Compound	Symmetry	Functional	Result
Zn3IrLa2Ge4	P-4m2	r2SCAN	product of resistivity and electron mean free path along the least favourable axis 24.0 ×10⁻¹⁶ Ω m²
Pd2AcBaP2	P-3m1	r2SCAN	unscreened plasma frequency 3.51 eV; square root of the mean-square Fermi velocity 6.86 ×10⁵ m/s; product of electrical resistivity ρ and carrier mean free path λ 28.1 ×10⁻¹⁶ Ω m²; min. plasma freq. 0.61 eV; maximum plasma frequency 4.27 eV; best-axis ρλ 18.9 ×10⁻¹⁶ Ω m²
C15H14Cl2CuN6O2	P-1	HSE06	magnitude of the largest Cu magnetic moment within atomic spheres 0.68 μ_B; magnitude of the largest Cl magnetic moment within atomic spheres 0.13 μ_B
FeH2Cl2	Cccm	r2SCAN+U+rVV10	energy above hull (E_hull) 59 meV atom⁻¹; calculated density 2.26 g/cm3
AuAg2PdBa8	P2/m	r2SCAN	calculated electronic band gap 0.00 eV
AgCrZrSe4	Imma	r2SCAN	principal EFG component Vzz at the Zr site -2.85 ×10²¹ V/m²; Zr-site field-gradient asymmetry parameter 0.92; unsigned quadrupole coupling constant (QCC) of Zr 12.1 MHz; highest Zr NQR frequency 3.25 MHz
SnRh4Mg2Y	R-3m	r2SCAN	NN Rh–Sn separation 2.66 Å; NN Mg–Rh separation 2.68 Å; NN Y–Rh separation 2.81 Å
Cu2Pd4La	I4/mmm	r2SCAN	unscreened plasma frequency 3.92 eV; square root of the mean-square Fermi velocity 5.18 ×10⁵ m/s; product of electrical resistivity ρ and carrier mean free path λ 17.2 ×10⁻¹⁶ Ω m²; min. plasma freq. 3.74 eV; maximum plasma frequency 4.27 eV; best-axis ρλ 14.3 ×10⁻¹⁶ Ω m²
CuRh3Ba4	Pmm2	r2SCAN	Bader partial charge averaged over Ba sites 1.08 e; Bader partial charge averaged over Rh sites -1.20 e; Bader partial charge averaged over Cu sites -0.71 e
Sn2Ag15Ba2	R-3m	r2SCAN	volume 21.3 A^3/atom
C11H10ClNO3	P21	r2SCAN+rVV10 shifted to the HSE06 gap	refractive index along the b axis at 589 nm 1.61; refractive index at 589 nm for light polarized at 28° to a 1.81; refractive index n for 589 nm light polarised at 15° to the c axis 2.27
Zr2Mg	C2/m	r2SCAN	elastic constant C46 6.5 GPa
VLuO3 perovskite	-	r2SCAN+U shifted to the HSE06 gap	static refractive index n(0) 2.19; electronic part of the relative permittivity (εel) 4.79; 589 nm refractive index 2.30; long-wavelength refractive-index anisotropy 0.086; Δn(589 nm) 0.152; energy at which direct absorption first reaches 1 per micrometre 2.49 eV
RbB3O5	P212121	r2SCAN	NN B–O separation 1.36 Å; NN Rb–O separation 2.85 Å
SnGaInMg	F-43m	r2SCAN	interband contribution to ε2 at 0.5 eV 95; interband contribution to ε2 at 0.75 eV 333; interband contribution to ε2 at 1 eV 144; interband contribution to ε2 at 1.25 eV 76; interband contribution to ε2 at 1.5 eV 43; interband contribution to ε2 at 2 eV 17
Sn5As4P	I4/mmm	r2SCAN	Sn 5s PDOS per atom integrated over occupied states 1.6; centroid of the occupied Sn 5s PDOS (EF = 0) -6.84 eV; Sn 5p PDOS per atom integrated over occupied states 2.1; As 4s PDOS per atom integrated over occupied states 1.7; centroid of the occupied As 4s PDOS (EF = 0) -10.86 eV; As 4p PDOS per atom integrated over occupied states 3.6